Calculated properties

compound & symmetry & case & functional & remark & computed largest E$_{g}$ near the Fermi energy [eV] & computed HOMO-LUMO energy gap ΔE$_{HL}$ [eV] & experiment \\
\hline
Al$_{4}$GaNAs$_{4}$ & #8 & - & PBEsol+D3 & - & 0.479 & 0.479 & - \\
ZnNa$_{2}$Ge$_{2}$Se$_{6}$ & #69 & In$_{Zn}$ center, 1/4 substitution & HSE06 hybrid DFT & doubtful: the cell isn't fully relaxed & 2.051 & 0.000 & undoped ZnNa2Ge2Se6 (tetragonal): band gap 2.36 eV \\